Simulation summary

At the PBEsol level, tetragonal yttrium zirconium nitride (YZr2N3) [#139] shows a logarithmic mean energy of the phonons that couple of 32.1 meV, a London penetration depth without defects of 39 nm, a coherence length without defects of 150 nm, a spread of the superconducting gap over the Fermi surface of 34 % and a product of λ and the phonons' mean square energy of 937 meV².
According to PBEsol, trigonal AuSbTe [#156] has a logarithmic mean energy of the phonons that couple of 8.6 meV, a London penetration depth without defects of 40 nm, a coherence length without defects of 384 nm, a spread of the superconducting gap over the Fermi surface of 52 % and a product of λ and the phonons' mean square energy of 65 meV².
At the r2SCAN level, trigonal CuScTiBSe2 [#156] (spin-orbit: if heavy) shows a logarithmic mean energy of the phonons that couple of 24.7 meV, a London penetration depth without defects in r2SCAN, with any correction for spin-orbit coupling of 63 nm, a coherence length without defects in r2SCAN, with any correction for spin-orbit coupling of 3771 nm and a product of λ and the phonons' mean square energy in r2SCAN, with any correction for spin-orbit coupling of 397 meV².
According to r2SCAN, Ti4SiC3 MAX phase has a logarithmic mean energy of the phonons that couple of 30.2 meV, a London penetration depth without defects in r2SCAN of 62 nm, a coherence length without defects in r2SCAN of 193 nm, a spread of the superconducting gap over the Fermi surface in r2SCAN of 84 % and a product of λ and the phonons' mean square energy in r2SCAN of 817 meV².
At the PBEsol level, tetragonal lithium platinum germanide (Li3PtGe3) [#115] shows a logarithmic mean energy of the phonons that couple of 13.1 meV and a product of λ and the phonons' mean square energy of 153 meV².
At the r2SCAN level, cubic beryllium aluminum boride (Be3Al5B4) [#215] (spin-orbit: if heavy) shows a logarithmic mean energy of the phonons that couple of 23.7 meV, a London penetration depth without defects in r2SCAN, with any correction for spin-orbit coupling of 46 nm, a coherence length without defects in r2SCAN, with any correction for spin-orbit coupling of 7104 nm and a product of λ and the phonons' mean square energy in r2SCAN, with any correction for spin-orbit coupling of 649 meV².
According to r2SCAN, TiNb2 [P-3m1] (spin-orbit: if heavy) has a logarithmic mean energy of the phonons that couple of 14.7 meV, a London penetration depth without defects in r2SCAN, with any correction for spin-orbit coupling of 59 nm, a coherence length without defects in r2SCAN, with any correction for spin-orbit coupling of 9 nm, a spread of the superconducting gap over the Fermi surface in r2SCAN, with any correction for spin-orbit coupling of 16 % and a product of λ and the phonons' mean square energy in r2SCAN, with any correction for spin-orbit coupling of 421 meV².
At the PBEsol level, tetragonal zirconium palladium antimonide (Zr4Pd5Sb5) [#82] shows a logarithmic mean energy of the phonons that couple of 15.4 meV and a product of λ and the phonons' mean square energy of 74 meV².
According to PBEsol, orthorhombic TiNb3 intermetallic [#71] has a logarithmic mean energy of the phonons that couple of 14.5 meV, a London penetration depth without defects of 48 nm, a coherence length without defects of 12 nm, a spread of the superconducting gap over the Fermi surface of 22 % and a product of λ and the phonons' mean square energy of 397 meV².
At the r2SCAN level, Pd4Cu3H3 [I4mm] (spin-orbit: if heavy) shows a logarithmic mean energy of the phonons that couple of 33.3 meV, a London penetration depth without defects in r2SCAN, with any correction for spin-orbit coupling of 43 nm, a coherence length without defects in r2SCAN, with any correction for spin-orbit coupling of 1999 nm, a spread of the superconducting gap over the Fermi surface in r2SCAN, with any correction for spin-orbit coupling of 168 % and a product of λ and the phonons' mean square energy in r2SCAN, with any correction for spin-orbit coupling of 943 meV².
At the PBEsol level, rhombohedral Ti3Nb2C3N2 [#166] shows a logarithmic mean energy of the phonons that couple of 35.7 meV, a London penetration depth without defects of 40 nm, a coherence length without defects of 81 nm, a spread of the superconducting gap over the Fermi surface of 36 % and a product of λ and the phonons' mean square energy of 1268 meV².
According to r2SCAN, NbBe2C2 [P63/mmc] (spin-orbit: if heavy) has a logarithmic mean energy of the phonons that couple of 27.9 meV, a London penetration depth without defects in r2SCAN, with any correction for spin-orbit coupling of 78 nm, a coherence length without defects in r2SCAN, with any correction for spin-orbit coupling of 7 nm, a spread of the superconducting gap over the Fermi surface in r2SCAN, with any correction for spin-orbit coupling of 40 % and a product of λ and the phonons' mean square energy in r2SCAN, with any correction for spin-orbit coupling of 1863 meV².
At the r2SCAN level, hexagonal calcium beryllium silicide (Ca2BeSi3) [#191] (spin-orbit: if heavy) shows a logarithmic mean energy of the phonons that couple of 21.3 meV, a London penetration depth without defects in r2SCAN, with any correction for spin-orbit coupling of 71 nm, a coherence length without defects in r2SCAN, with any correction for spin-orbit coupling of 374 nm, a spread of the superconducting gap over the Fermi surface in r2SCAN, with any correction for spin-orbit coupling of 116 % and a product of λ and the phonons' mean square energy in r2SCAN, with any correction for spin-orbit coupling of 358 meV².
According to PBEsol, Nb2B2C [R-3m] has a logarithmic mean energy of the phonons that couple of 32.4 meV, a London penetration depth without defects of 50 nm, a coherence length without defects of 31 nm, a spread of the superconducting gap over the Fermi surface of 32 % and a product of λ and the phonons' mean square energy of 1579 meV².
According to r2SCAN, orthorhombic Ti4CN2 [#65] (spin-orbit: if heavy) has a logarithmic mean energy of the phonons that couple of 39.2 meV and a product of λ and the phonons' mean square energy in r2SCAN, with any correction for spin-orbit coupling of 604 meV².
According to r2SCAN, hexagonal Ti2SiC [#194] has a logarithmic mean energy of the phonons that couple of 27.4 meV, a London penetration depth without defects in r2SCAN of 49 nm, a coherence length without defects in r2SCAN of 2085 nm and a product of λ and the phonons' mean square energy in r2SCAN of 512 meV².
According to r2SCAN, rhombohedral Ti2Be17 intermetallic [#166] (spin-orbit: if heavy) has a logarithmic mean energy of the phonons that couple of 45.0 meV and a product of λ and the phonons' mean square energy in r2SCAN, with any correction for spin-orbit coupling of 786 meV².
At the r2SCAN level, hexagonal PdTe shows a logarithmic mean energy of the phonons that couple of 9.4 meV, a London penetration depth without defects in r2SCAN of 46 nm, a coherence length without defects in r2SCAN of 112 nm, a spread of the superconducting gap over the Fermi surface in r2SCAN of 37 % and a product of λ and the phonons' mean square energy in r2SCAN of 97 meV².
At the PBEsol level, tetragonal technetium silicide (Tc5Si3) [#140] shows a logarithmic mean energy of the phonons that couple of 16.8 meV, a London penetration depth without defects of 94 nm, a coherence length without defects of 12 nm, a spread of the superconducting gap over the Fermi surface of 34 % and a product of λ and the phonons' mean square energy of 405 meV².
According to r2SCAN, hexagonal ruthenium boride (Ru2B3) [#194] (spin-orbit: if heavy) has a logarithmic mean energy of the phonons that couple of 36.7 meV and a product of λ and the phonons' mean square energy in r2SCAN, with any correction for spin-orbit coupling of 302 meV².
According to r2SCAN, orthorhombic WMo3Re4 intermetallic [#25] has a logarithmic mean energy of the phonons that couple of 13.5 meV, a London penetration depth without defects in r2SCAN of 60 nm, a coherence length without defects in r2SCAN of 11 nm, a spread of the superconducting gap over the Fermi surface in r2SCAN of 27 % and a product of λ and the phonons' mean square energy in r2SCAN of 390 meV².
At the r2SCAN level, Y3Ni2B6 [Immm] (spin-orbit: if heavy) shows a logarithmic mean energy of the phonons that couple of 36.4 meV, a London penetration depth without defects in r2SCAN, with any correction for spin-orbit coupling of 59 nm, a coherence length without defects in r2SCAN, with any correction for spin-orbit coupling of 641 nm and a product of λ and the phonons' mean square energy in r2SCAN, with any correction for spin-orbit coupling of 880 meV².
According to r2SCAN, Cu5AgBe3Al [P4mm] (spin-orbit: if heavy) has a logarithmic mean energy of the phonons that couple of 22.5 meV and a product of λ and the phonons' mean square energy in r2SCAN, with any correction for spin-orbit coupling of 292 meV².
According to PBEsol, rhombohedral La2YMg2 intermetallic [#166] has a logarithmic mean energy of the phonons that couple of 8.5 meV, a London penetration depth without defects of 86 nm, a coherence length without defects of 624 nm and a product of λ and the phonons' mean square energy of 60 meV².